Crystal & Space group & Theory & Elastic Debye temperature [K] \\
\hline
Zn2AsBr & I-42d, No. 122 & DFT (PBEsol) & 212.7 \\
Ca2PbSb2 & Immm, No. 71 & DFT-LDA & 218.5 \\
Sc2InAlN4 & P3m1, No. 156 & DFT (PBEsol) & 471.7 \\
Ba6MoWO12 & R-3 & DFT (PBEsol) & 253.2 \\
Mg3HgS2Se2 & Pmm2 & PET-OMAD-S (machine-learned potential) & 214.5 \\
TiReSn2S8 & C2/m, No. 12 & DFT (PBEsol) & 258.7 \\
ScAl3AsS3 & Immm, No. 71 & PET-OMAD-S (machine-learned potential) & 312.8 \\
SrMg2SbBi & P3m1, No. 156 & DFT-LDA & 242.6 \\